DFT results

Calculations on cubic perovskite thallium manganese chloride with r2SCAN+U+rVV10 yield a closest approach in energy of the top valence band to the next lower band around the VBM of 0.00 eV, a lowest hole effective mass in any crystal direction of 2.79 m₀, a hole effective mass in the heaviest direction of 2.79 m₀ and a vertical energy spacing from the valence band edge to the next band below of 0.00 eV.
With r2SCAN+U, we obtain for cubic Mn2Ga2O7 in #227 a closest approach in energy of the top valence band to the next lower band around the VBM of 0.00 eV, a lowest hole effective mass in any crystal direction of 1.63 m₀, a hole effective mass in the heaviest direction of 1.63 m₀, a vertical energy spacing from the valence band edge to the next band below of 0.00 eV, a magnitude of the exchange splitting of the conduction band edge of 1.06 eV and an abs(Ev↑ − Ev↓) of 0.01 eV.
Calculations on BiSI in P4/mmm with r2SCAN+D4 yield a closest approach in energy of the top valence band to the next lower band around the VBM of 0.08 eV, a lowest hole effective mass in any crystal direction of 0.66 m₀, a hole effective mass in the heaviest direction of 0.95 m₀, a vertical energy spacing from the valence band edge to the next band below of 0.08 eV and a max(me*, mh*) over all directions of 0.95 m₀.
Calculations on rhombohedral silver bismuth sulfide in #166 with r2SCAN+D4 yield a closest approach in energy of the top valence band to the next lower band around the VBM of 0.61 eV, a lowest hole effective mass in any crystal direction of 0.31 m₀, a hole effective mass in the heaviest direction of 0.36 m₀, a vertical energy spacing from the valence band edge to the next band below of 0.70 eV and a max(me*, mh*) over all directions of 2.52 m₀.
With r2SCAN+D4, we obtain for BiSbI2 in C2/m a closest approach in energy of the top valence band to the next lower band around the VBM of 0.05 eV, a lowest hole effective mass in any crystal direction of 0.48 m₀, a hole effective mass in the heaviest direction of 8.19 m₀ and a vertical energy spacing from the valence band edge to the next band below of 0.11 eV.